Simulation summary

According to DFT (PBEsol), GeO₈Si₃ (P321) (P321 order with 12% unlike pairs) has a formation energy of -2.58 eV/atom.
At the DFT (PBEsol) level, FeO₄Se (Cmcm) (remark: not the ground state) shows a formation energy of -0.91 eV/atom.
At the DFT (PBEsol) level, Ag₃P₇Pb (P2₁/m) shows a formation energy of -0.03 eV/atom.
According to DFT-LDA, HgZnNCl (P3m1) has a formation energy of 0.00 eV/atom.